First-principles data

When the reaction MoO2Br2* → MoOBr2* + O* on Mo/Si-terminated tetragonal MoSi2(110) is calculated with RPBE//rev-vdW-DF2 (remark: this method puts whole depositions too far uphill), the surface reaction energy ΔE, each adsorbate in its own cell is -0.14 eV.

When Si on As's site in InAl3As4 (space group P-43m) (an ordered alloy) is calculated with HSE06 (remark: not converged with the cell's size; not checked against measurements), the ZPL position for electron capture by a center of charge 0 is 1.84 eV, the reorganization energy for electron capture by the q = 0 defect is 0.30 eV, the average phonon energy ⟨ħω⟩ for electron trapping at a defect of charge 0 is 32 meV, the Huang–Rhys factor (lower bound) for electron capture in the 0 charge state is 9.3, the classical electron capture barrier ΔEb (initial charge 0) is 2.01 eV and the emission peak energy for radiative electron capture in charge state 0 is 1.54 eV.

When Ru on Ti's site in rutile TiO2 (space group P42/mnm) (charge +2, spin 1, about C2 symmetry, nucleus: O with 2 Ti at 1.93 Å and 1 Ru at 2.07 Å, 2.07 Å from the atom with the most spin) is calculated with r²SCAN on HSE06 geometries, the CQ(¹⁷O) is -3.40 MHz and the site spin magnetisation (Voronoi-cell integration) is 0.018 electrons.

We ran r²SCAN+rVV10//rev-vdW-DF2 on Hf(HCl)CpNCl2 adsorbed on Hf/N-terminated HfN(100) (remark: the same calculation in rev-vdW-DF2 missed its lab check; an adsorbate's ring lies on the surface, and has nearly left its metal; some starts fell apart, so it may be short-lived) and found that its E_form (ref. Hf(s), CH4(g), HCl(g), NH3(g), H2(g)) is -2.32 eV.

We ran LAK on r²SCAN geometries on a Zn atom (bonded to 5 O; to 4 O without the defect; 2.44 Å from the defect) at interstitial H (charge -1; as a hydroxyl; nearest metals Zn at 2.3 Å, Zn at 2.4 Å, Zn at 2.5 Å, In at 2.5 Å and Zn at 2.8 Å) in amorphous indium gallium zinc oxide with an atomic ratio of In:Ga:Zn = 5:1:6 (remark: such values missed their lab check; a learned potential made the glass; it may ionize in a larger cell; metals trap two of the electrons, and in HSE06 such forms are almost never as stable as charge +1) and found that its ⁶⁷Zn quadrupolar coupling constant C_Q is -14.1 MHz.

When a Ga atom (with a share of the trapped electrons; neighbours O at 1.90, 2.07 and 2.23 Å; nearest metal Ga at 2.99 Å; 1.5 Å from the defect) at an O vacancy (charge 0; the missing O was bonded to 3 Ga; nearest metals Ga at 1.5 Å, Ga at 2.0 Å, Ga at 2.1 Å, In at 3.5 Å and Ga at 3.7 Å) in amorphous In-Ga-O with In:Ga = 1:5 is calculated with r2SCAN (remark: not checked against measurements; a learned potential made the glass; with the core hole its sign may differ), the ΔEB(Ga 1s, initial state) with respect to the pristine-film Ga average is -0.06 eV and the defect-induced initial-state shift in the Ga 1s binding energy of the same atom is -0.36 eV.

When the band of the As-H stretch of AsH2 bonded to Si (the lower in wavenumber of 2 such; one mode per cell) at the reacting site after the step AsH3(g) → AsH2* + H* (at the two atoms of one dimer (bare Si and bare Sn)) on clean Si(001)-2×1 (2.4 nm² cell) is calculated with PBEsol (remark: the product may have lower forms), the harmonic frequency is 1950 1/cm.

When an O atom (bonded to 3 In; 3.56 Å from the defect) at an O vacancy with one H 2.5 Å away (charge -1; as H on metal; the missing O was bonded to 3 In; the metals nearest to the vacant site are In at 1.7 Å, In at 2.0 Å, In at 2.5 Å, In at 3.3 Å and In at 4.0 Å) in In2O3 in the amorphous phase is calculated with r2SCAN (remark: not checked against measurements; a learned potential made the glass; it may ionize in a larger cell; metals trap two of the electrons, and in HSE06 such forms are almost never as stable as charge +1; without the cell's charged background, about 0.2 eV higher per unit of positive charge; with the core hole its sign may differ), the ΔEB(O 1s, initial state) with respect to the pristine-film O average is -0.29 eV and the defect-induced initial-state shift in the O 1s binding energy of the same atom is -0.18 eV.